r²SCAN gives K4GeO4 (potassium orthogermanate) in #14 an average Bader charge of K of 0.83 e, an average Bader charge of Ge of 2.33 e and an average Bader charge of O of -1.41 e.
r²SCAN predicts that Ca2Ag3 in #166 has an average Bader charge of Ca of 1.37 e and an average Bader charge of Ag of -0.92 e.
r2SCAN+U+rVV10 gives SnMoO2 in #13 an average Bader charge of Sn of 0.69 e, an average Bader charge of Mo of 1.93 e and an average Bader charge of O of -1.31 e.
r²SCAN gives Zr5Ru in #12 an average Bader charge of Zr of 0.41 e and an average Bader charge of Ru of -2.04 e.
r2SCAN+rVV10 gives RbSiH in #11 an average Bader charge of Rb of 0.74 e, an average Bader charge of Si of 0.02 e and an average Bader charge of H of -0.76 e.
r²SCAN predicts that CuPtRhS4 in Imma has an average Bader charge of Cu of 0.58 e, an average Bader charge of Pt of 0.55 e, an average Bader charge of Rh of 0.64 e and an average Bader charge of S of -0.44 e.
r2SCAN+U gives Ca4Al3CrSiBO14 in #1 an average Bader charge of Ca of 1.64 e, an average Bader charge of Al of 2.56 e, an average Bader charge of Cr of 1.97 e, an average Bader charge of Si of 3.31 e, an average Bader charge of B of 2.42 e and an average Bader charge of O of -1.57 e.
r²SCAN gives Ca2Pd in #140 an average Bader charge of Ca of 1.14 e and an average Bader charge of Pd of -2.11 e.
r²SCAN gives Sc8Co2Sn in C2/m an average Bader charge of Sc of 1.13 e, an average Bader charge of Co of -3.26 e and an average Bader charge of Sn of -2.52 e.
r2SCAN+U predicts that ZnFeO(BO3) in #26 has an average Bader charge of Zn of 1.41 e, an average Bader charge of Fe of 1.95 e, an average Bader charge of B of 2.41 e and an average Bader charge of O of -1.44 e.
r2SCAN+rVV10 predicts that SrCuSb in P-6m2 has an average Bader charge of Sr of 1.42 e, an average Bader charge of Cu of -0.32 e and an average Bader charge of Sb of -1.09 e.
r²SCAN predicts that MgMnP in #129 has an average Bader charge of Mg of 1.62 e, an average Bader charge of Mn of 0.35 e and an average Bader charge of P of -1.97 e.